First-principles data

the aqueous cleavage of the Ge-O bond of Ge(OH)3-OSiH3 (a cluster model of SiGe's oxide) by HF, 3 further explicit waters, etchant at 1 mol/L, associative path
functional: ωB97M-V/SMD//B3LYP-D4
remark: this method missed its lab check; the change with temperature is unreliable
ΔG‡(80 °C, largest rise from reactants or any earlier minimum): 46.2 kJ/mol
log10 of the pseudo-first-order Eyring rate constant per bond in s⁻¹ at 80 °C and 1 mol/L etchant: 6.0

the aqueous oxidation of the Ge-Ge bond of GeH(GeH3)F-GeH3 (a cluster model of germanium) by HO2⁻, 3 further explicit waters, etchant at 1 mol/L, multistep oxidation
functional: ωB97M-V/SMD//B3LYP-D4
remark: this method missed its lab check; the change with temperature is unreliable; ωB97M-V's barriers for Ge and SiGe are far above those from measured etch rates
ΔG‡(80 °C, largest rise from reactants or any earlier minimum): 89.7 kJ/mol
log10 of the pseudo-first-order Eyring rate constant per bond in s⁻¹ at 80 °C and 1 mol/L etchant: -0.4

H₃PO₄-assisted aqueous Si–N bond hydrolysis at Si(NH₂)₂-NH in the cyclic silicon nitride cluster model Si(NH₂)₂NH(SiH₂NH)₂, explicit solvation by 3 further H2O, 1 mol dm⁻³ etchant, by an associative mechanism
functional: ωB97M-V/SMD//B3LYP-D4
remark: this method missed its lab check; the change with temperature is unreliable; another path, with a much lower barrier, may be taken instead; ωB97M-V's Si-N barriers are far below those from measured etch rates
ΔG‡(80 °C, largest rise from reactants or any earlier minimum): 44.5 kJ/mol
log10 of the pseudo-first-order Eyring rate constant per bond in s⁻¹ at 80 °C and 1 mol/L etchant: 6.3
ΔG‡(160 °C, largest rise from reactants or any earlier minimum): 55.6 kJ/mol
log10 of the pseudo-first-order Eyring rate constant per bond in s⁻¹ at 160 °C and 1 mol/L etchant: 6.2

aqueous-phase oxidation of Si(OH)₃-SnH₃ (a model cluster for SiGeSn) with H₂O₂ at the Si-Sn bond, 3 extra explicit H2O, [etchant] = 1 M, multistep oxidation pathway
functional: ωB97M-V/SMD//B3LYP-D4
remark: this method missed its lab check; the change with temperature is unreliable
ΔG‡(80 °C, largest rise from reactants or any earlier minimum): 81.9 kJ/mol
log10 of the pseudo-first-order Eyring rate constant per bond in s⁻¹ at 80 °C and 1 mol/L etchant: 0.8

the aqueous cleavage of the Si-O bond of Si(NH2)3-OSiH3 (a cluster model of silicon oxynitride) by water, 3 further explicit waters, in pure water, associative path
functional: ωB97M-V/SMD//B3LYP-D4
remark: this method missed its lab check; the change with temperature is unreliable; probably overstates the barrier, as another protonated group would leave first
Gibbs free energy of activation ΔG‡ at 80 °C for the greatest climb from the reactants or any previously reached minimum (whether or not on the path): 81.1 kJ/mol
log10 of the Eyring rate constant per bond (s⁻¹) in pure water at 80 °C: 0.9
Gibbs free energy of activation ΔG‡ at 160 °C for the greatest climb from the reactants or any previously reached minimum (whether or not on the path): 94.4 kJ/mol
log10 of the Eyring rate constant per bond (s⁻¹) in pure water at 160 °C: 1.6

the aqueous cleavage of the Ga-O bond of Ga(OH)F(H2O)-OGa(OH)2(H2O) (a cluster model of Ga2O3) by HF2⁻, 3 further explicit waters, etchant at 1 mol/L, a path on which the metal first binds the new group
functional: ωB97M-V/SMD//B3LYP-D4
remark: this method missed its lab check; the change with temperature is unreliable; the metal has fewer neighbors than in many solids, so may react far more easily than its film; the metal may hold too few waters; ωB97M-V's barriers on metals are below measured ones; forms with a further bridge, which can be much lower, were left out
ΔG‡(80 °C, largest rise from reactants or any earlier minimum): 39.1 kJ/mol
log10 of the pseudo-first-order Eyring rate constant per bond in s⁻¹ at 80 °C and 1 mol/L etchant: 7.1

splitting of Si(CH₃)₃-OSi(CH₃)₃ at its Si-O bond by OH⁻ dissolved in water, explicit solvation by 3 further H2O, 1 mol dm⁻³ etchant, by an associative mechanism
functional: ωB97M-V/SMD//B3LYP-D4
remark: this method missed its lab check; the change with temperature is unreliable
ΔG‡(80 °C, largest rise from reactants or any earlier minimum): 93.3 kJ/mol
log10 of the pseudo-first-order Eyring rate constant per bond in s⁻¹ at 80 °C and 1 mol/L etchant: -0.9

OH⁻ attack on the germanium model cluster GeH₂(GeH₃)-H in water with cleavage of the Ge–H bond, 3 additional explicit water molecules, 1 M etchant, direct pathway without adduct formation
functional: ωB97M-V/SMD//B3LYP-D4
remark: this method missed its lab check; the change with temperature is unreliable; rough, as its top isn't a saddle; ωB97M-V's barriers for Ge and SiGe are far above those from measured etch rates
ΔG‡(80 °C, largest rise from reactants or any earlier minimum): 133.8 kJ/mol
log10 of the pseudo-first-order Eyring rate constant per bond in s⁻¹ at 80 °C and 1 mol/L etchant: -6.9

silicon–carbon bond scission by the OH⁻ ion in water for SiC or SiCO modeled as the cluster Si(CH₂SiH₃)(OH)₂-CH₂SiH₃, explicit solvation by 3 further H2O, 1 mol dm⁻³ etchant, by an associative mechanism
functional: ωB97M-V/SMD//B3LYP-D4
remark: this method missed its lab check; the change with temperature is unreliable
ΔG‡(80 °C, largest rise from reactants or any earlier minimum): 113.1 kJ/mol
log10 of the pseudo-first-order Eyring rate constant per bond in s⁻¹ at 80 °C and 1 mol/L etchant: -3.9

the aqueous cleavage of the In-As bond of In(OH)2(H2O)-AsH2 (a cluster model of InAs) by HCl, 3 further explicit waters, etchant at 1 mol/L, its parts already together, a path on which the metal first binds the new group
functional: ωB97M-V/SMD//B3LYP-D4
remark: this method missed its lab check; the change with temperature is unreliable; the metal has fewer neighbors than in many solids, so may react far more easily than its film; the metal may hold too few waters; ωB97M-V's barriers on metals are below measured ones
ΔG‡(80 °C, largest rise from reactants or any earlier minimum): 103.6 kJ/mol
log10 of the Eyring rate constant per bond (s⁻¹) at 80 °C and 1 M preassociated etchant: -2.5

the aqueous cleavage of the Ta-O bond of TaO(OH)2-OTaO(OH)2 (a cluster model of Ta2O5) by acid hydrolysis with H3O⁺, 3 further explicit waters, etchant at 1 mol/L, hydrolysis
functional: ωB97M-V/SMD//B3LYP-D4
remark: this method missed its lab check; the change with temperature is unreliable; the metal has fewer neighbors than in many solids, so may react far more easily than its film; the metal may hold too few waters; ωB97M-V's barriers on metals are below measured ones; forms with a further bridge, which can be much lower, were left out
ΔG‡(80 °C, largest rise from reactants or any earlier minimum): 78.8 kJ/mol
log10 of the pseudo-first-order Eyring rate constant per bond in s⁻¹ at 80 °C and 1 mol/L etchant: 1.2
ΔG‡(160 °C, largest rise from reactants or any earlier minimum): 80.4 kJ/mol
log10 of the pseudo-first-order Eyring rate constant per bond in s⁻¹ at 160 °C and 1 mol/L etchant: 3.3

aqueous cleavage of the Si-O bond of Si(OH)3-OH by H2O2 (keeping its O-O bond), explicit solvation by 3 further H2O, 1 mol dm⁻³ etchant, by an associative mechanism
functional: ωB97M-V/SMD//B3LYP-D4
remark: this method missed its lab check; the change with temperature is unreliable
ΔG‡(80 °C, largest rise from reactants or any earlier minimum): 88.7 kJ/mol
log10 of the pseudo-first-order Eyring rate constant per bond in s⁻¹ at 80 °C and 1 mol/L etchant: -0.3

Si–O scission (cluster: Si(OSiH₃)(CH₃)₂-OSiH₃, model for: low-k SiCOH, etchant: aq. F⁻), 3 additional explicit water molecules, 1 M etchant, direct pathway without adduct formation
functional: ωB97M-V/SMD//B3LYP-D4
remark: this method missed its lab check; the change with temperature is unreliable; a lower path may exist
ΔG‡(80 °C, largest rise from reactants or any earlier minimum): 123.5 kJ/mol
log10 of the pseudo-first-order Eyring rate constant per bond in s⁻¹ at 80 °C and 1 mol/L etchant: -5.4

aqueous cleavage of the B-O bond of B(OH)2-OSi(OH)3 (a cluster model of borosilicate glass) by water (helped by acetic acid), explicit solvation by 3 further H2O, 1 mol dm⁻³ etchant, by an associative mechanism
functional: ωB97M-V/SMD//B3LYP-D4
remark: this method missed its lab check; the change with temperature is unreliable
ΔG‡(80 °C, largest rise from reactants or any earlier minimum): 58.6 kJ/mol
log10 of the pseudo-first-order Eyring rate constant per bond in s⁻¹ at 80 °C and 1 mol/L etchant: 4.2

aqueous cleavage of the Sn-O bond of Sn(CH3)(OH)2-OSn(OH)2CH3 (a cluster model of a tin-oxo resist) by HF2⁻, 3 additional explicit water molecules, 1 M etchant, pathway in which the metal first binds the incoming group
functional: ωB97M-V/SMD//B3LYP-D4
remark: this method missed its lab check; the change with temperature is unreliable; the metal has fewer neighbors than in many solids, so may react far more easily than its film; the metal may hold too few waters; ωB97M-V's barriers on metals are below measured ones; forms with a further bridge, which can be much lower, were left out
ΔG‡(80 °C, largest rise from reactants or any earlier minimum): 31.3 kJ/mol
log10 of the pseudo-first-order Eyring rate constant per bond in s⁻¹ at 80 °C and 1 mol/L etchant: 8.2

Hf–O bond scission in Hf(OH)₃-OHf(OH)₃, a molecular model of HfO₂, via acidic hydrolysis with H₃O⁺ in water, microsolvated by 3 additional H2O, c(etchant) = 1 mol/L, bond hydrolysis
functional: ωB97M-V/SMD//B3LYP-D4
remark: this method missed its lab check; the change with temperature is unreliable; the metal has fewer neighbors than in many solids, so may react far more easily than its film; the metal may hold too few waters; ωB97M-V's barriers on metals are below measured ones; forms with a further bridge, which can be much lower, were left out
ΔG‡(80 °C, largest rise from reactants or any earlier minimum): 71.6 kJ/mol
log10 of the pseudo-first-order Eyring rate constant per bond in s⁻¹ at 80 °C and 1 mol/L etchant: 2.3
ΔG‡(160 °C, largest rise from reactants or any earlier minimum): 74.6 kJ/mol
log10 of the pseudo-first-order Eyring rate constant per bond in s⁻¹ at 160 °C and 1 mol/L etchant: 4.0

aqueous cleavage of the Hf-O bond of Hf(OH)3-OY(OH)2(H2O) (a cluster model of doped or mixed HfO2) by acid hydrolysis with H3O⁺, microsolvated by 3 additional H2O, c(etchant) = 1 mol/L, bond hydrolysis
functional: ωB97M-V/SMD//B3LYP-D4
remark: this method missed its lab check; the change with temperature is unreliable; the metal has fewer neighbors than in many solids, so may react far more easily than its film; the metal may hold too few waters; ωB97M-V's barriers on metals are below measured ones; forms with a further bridge, which can be much lower, were left out
ΔG‡(80 °C, largest rise from reactants or any earlier minimum): 39.2 kJ/mol
log10 of the pseudo-first-order Eyring rate constant per bond in s⁻¹ at 80 °C and 1 mol/L etchant: 7.1
ΔG‡(160 °C, largest rise from reactants or any earlier minimum): 38.9 kJ/mol
log10 of the pseudo-first-order Eyring rate constant per bond in s⁻¹ at 160 °C and 1 mol/L etchant: 8.3

aqueous cleavage of the B-N bond of B(OH)2-NHB(NH2)2 (a cluster model of boron nitride) by HF2⁻, explicit solvation by 3 further H2O, 1 mol dm⁻³ etchant, by an associative mechanism
functional: ωB97M-V/SMD//B3LYP-D4
remark: this method missed its lab check; the change with temperature is unreliable
ΔG‡(80 °C, largest rise from reactants or any earlier minimum): 69.5 kJ/mol
log10 of the pseudo-first-order Eyring rate constant per bond in s⁻¹ at 80 °C and 1 mol/L etchant: 2.6

aqueous-phase Si–O hydrolysis of SiF₃-OGe(OH)₃, a cluster mimicking the oxide on SiGe, with H₃O⁺ as the acid, explicit solvation by 3 further H2O, 1 mol dm⁻³ etchant, by an associative mechanism
functional: ωB97M-V/SMD//B3LYP-D4
remark: this method missed its lab check; the change with temperature is unreliable; probably too high, as the hydronium must stay beside the bond
ΔG‡(80 °C, largest rise from reactants or any earlier minimum): 70.7 kJ/mol
log10 of the pseudo-first-order Eyring rate constant per bond in s⁻¹ at 80 °C and 1 mol/L etchant: 2.4
ΔG‡(160 °C, largest rise from reactants or any earlier minimum): 89.2 kJ/mol
log10 of the pseudo-first-order Eyring rate constant per bond in s⁻¹ at 160 °C and 1 mol/L etchant: 2.2

aqueous cleavage of the Ga-O bond of Ga(OH)2(H2O)-OSn(OH)3 (a cluster model of an oxide of In, Ga, Zn or Sn, such as IGZO or ITO) by OH⁻, microsolvated by 3 additional H2O, c(etchant) = 1 mol/L, bond hydrolysis
functional: ωB97M-V/SMD//B3LYP-D4
remark: this method missed its lab check; the change with temperature is unreliable; the metal has fewer neighbors than in many solids, so may react far more easily than its film; the metal may hold too few waters; ωB97M-V's barriers on metals are below measured ones; forms with a further bridge, which can be much lower, were left out
ΔG‡(80 °C, largest rise from reactants or any earlier minimum): 22.9 kJ/mol
log10 of the pseudo-first-order Eyring rate constant per bond in s⁻¹ at 80 °C and 1 mol/L etchant: 9.5

the aqueous cleavage of the Si-Br bond of Si(SiH3)3-Br (a cluster model of silicon after a halogen's etch) by water (helped by NH4⁺), 3 further explicit waters, etchant at 1 mol/L, associative path
functional: ωB97M-V/SMD//B3LYP-D4
remark: this method missed its lab check; the change with temperature is unreliable
ΔG‡(80 °C, largest rise from reactants or any earlier minimum): 45.8 kJ/mol
log10 of the pseudo-first-order Eyring rate constant per bond in s⁻¹ at 80 °C and 1 mol/L etchant: 6.1

aqueous cleavage of the Sn-O bond of Sn(CH3)(OH)2-OSn(OH)2CH3 (a cluster model of a tin-oxo resist) by two HF, pathway with the new ligand coordinating to the metal first, 3 additional explicit waters, preformed etchant complex at 1 mol/L
functional: ωB97M-V/SMD//B3LYP-D4
remark: this method missed its lab check; the change with temperature is unreliable; the metal has fewer neighbors than in many solids, so may react far more easily than its film; the metal may hold too few waters; ωB97M-V's barriers on metals are below measured ones; forms with a further bridge, which can be much lower, were left out
ΔG‡(80 °C, largest rise from reactants or any earlier minimum): 34.6 kJ/mol
log10 of the Eyring rate constant per bond (s⁻¹) at 80 °C and 1 M preassociated etchant: 7.8

Si–O bond cleavage in SiF₃-OSi(OH)₃ (a cluster model of SiO₂) by F⁻ in aqueous solution, explicit solvation by 3 further H2O, 1 mol dm⁻³ etchant, by an associative mechanism
functional: ωB97M-V/SMD//B3LYP-D4
remark: this method missed its lab check; the change with temperature is unreliable
ΔG‡(80 °C, largest rise from reactants or any earlier minimum): 44.3 kJ/mol
log10 of the pseudo-first-order Eyring rate constant per bond in s⁻¹ at 80 °C and 1 mol/L etchant: 6.3

the aqueous cleavage of the Si-N bond of SiF3-N(SiH3)2 (a cluster model of silicon nitride) by HF with acetic acid, 3 further explicit waters, etchant at 1 mol/L, its parts already together, associative path
functional: ωB97M-V/SMD//B3LYP-D4
remark: this method missed its lab check; the change with temperature is unreliable; ωB97M-V's Si-N barriers are far below those from measured etch rates
Gibbs free energy of activation ΔG‡ at 80 °C for the greatest climb from the reactants or any previously reached minimum (whether or not on the path): 38.3 kJ/mol
log10 of the Eyring rate constant per bond (s⁻¹) at 80 °C and 1 M preassociated etchant: 7.2